RPBE at r2SCAN's lattice run on 4H-silicon carbide, O_C–O_C center, 4H polytype, 0 charge state, C1 symmetry finished: ⟨d(O–Si)⟩ (2 neighbors, defect O with the smaller minimum O–Si distance) = 1.708 angstrom, average O–Si bond length (2 bonds) for the defect O atom farther from its nearest Si = 1.813 angstrom
PBEsol at r2SCAN's lattice run on diamond cubic Si [Fd-3m], N on Si's site next to interstitial O, charge 0, C1 symmetry finished: O–Si separation averaged over 2 neighbours of the defect's oxygen atom (64-site supercell, single-k-point sampling) = 1.642 angstrom, N–Si separation averaged over 3 neighbours of the defect's nitrogen atom (64-site supercell, single-k-point sampling) = 1.827 angstrom
HSE06 at r2SCAN's lattice run on β-silicon nitride, O_N–O_i center, defect charge 0, Cs point symmetry finished: average O–Si bond length (2 bonds) for the defect O atom farther from its nearest Si = 1.646 angstrom, minimum O-Si bond distance at the defect site = 1.633 angstrom